1. zinc blende carborundum: r²SCAN, of the electrons alone, at long wavelengths refractive index 2.554, birefringence 0.000; vs experimental value: refractive index 2.6916 (3C, at 498 nm); SiC (α (4H or 6H)): size of the birefringence 0.043 (single crystal, at 589 nm)
2. CuPtTe4 (copper platinum telluride) [P2/m]: r²SCAN+rVV10 energy of the cheapest swap of two unlike atoms -0.02 eV
3. Be2Sn2AsP3 [C2]: HSE formation energy -0.28 eV/atom
4. Li7Ba2NiN4 (lithium barium nickel nitride) [Imm2]: r²SCAN volume 14.4 Å³/atom